Computed values

[HSE06 ΔSCF on r2SCAN+rVV10 geometries] clean m-HfO2(001), Cl atom (bonded to Ti, and to 2 Hf of the surface) of intact adsorbed TiCl4, coverage 0.95 × 10¹⁴ cm⁻² (remark: not checked against measurements; the surface is metastable, as it has a lower form; at best metastable, as a reacted form is lower): E_B(Cl 2p3/2) − E_B(Cl 2p3/2, Cl bonded to Ti in TiCl4 gas) = -1.09 eV